Computed values

| crystal | symmetry | system | method | strain energy [meV/atom] | avg. in-plane stress (+ = tension) [GPa] |
|---|---|---|---|---|---|
| Sb2SSeTe | C2/m | -2% biaxial strain in the (100) plane | PBEsol+D3 | 6.213 | -1.925 |